With r2SCAN, we obtain for ordered In0.5Ga0.5As0.25P0.25Sb0.5 (space group P2, #3) (superlattice period 2 + 2) a mean distance from P to its 4 nearest neighbours of 2.518 Å and a mean distance from As to its 4 nearest neighbours of 2.594 Å.
Calculations on tetragonal dichromium boride with r2SCAN yield an energy of formation of -0.22 eV/atom.